First-principles data

Xe (space group Fmmm) by r2SCAN+D3(BJ) → median photon energy hν for optical transitions 10.88 eV, energy relative to the body-centred cubic (bcc) structure 14.48 meV atom⁻¹